Calculated properties

We ran HSE06 ΔSCF on r2SCAN+rVV10 geometries on a surface Zn atom (bonded to 3 O, and to Cl of the adsorbate; 0.8 Å below the adsorbate-free surface's top heavy atom; one of 2 alike) beside reacted Cl2 (split into Cl (on Zn) and Cl (on O and Zn)) on bare amorphous InGaZnO4 (coverage 0.86 per nm²) (remark: its lab check passed, but had no case like this; one small patch, and a learned potential made the glass; its calibration, in a metal, may not carry over; other products may be lower) and found that its Zn 2p3/2 core-electron binding energy (CEBE) from the adsorbate-free substrate's vacuum level on a scale anchored to one measured line is 1028.14 eV.
When a surface Zn atom (bonded to 4 O; 1.3 Å below the adsorbate-free surface's top heavy atom; one of 2 alike) beside reacted HF (split into F (on Zn) and H (on O)) on hydroxylated wz-ZnO(0001) (5.6 μ-OH nm⁻²) (adsorbed at an areal density of 0.92/nm²) is calculated with HSE06 ΔSCF on r2SCAN+rVV10 geometries (remark: its lab check passed, but had no case like this; the slab has an unscreened polarization field; the slab's own field lowers the top's lines by roughly 0.2 eV against the substrate's; its calibration, in a metal, may not carry over; other products may be lower), the Zn 2p3/2 core-electron binding energy (CEBE) from the adsorbate-free substrate's vacuum level on a scale anchored to one measured line is 1024.80 eV.